Computed values

| Formula | Symmetry | Case | Functional | Remark | Electron work function [eV] |
|---|---|---|---|---|---|
| TaMoTe4 | Pmn21 | sheet, 2 layers | r2SCAN+SOC | doubtful | 5.00 |
| CaPb | P4/mmm | (101) surface, 11.2 Å film | HSE06 | - | 3.39 |
| Ta2W | - | (110) film, about 9 Å thick ({611} on the underlying cubic axes) | PBEsol | - | 3.91 |
| Ti2PSe2 | R-3m | ultrathin sheet, 2L | r2SCAN+D3(BJ) | - | 5.44 |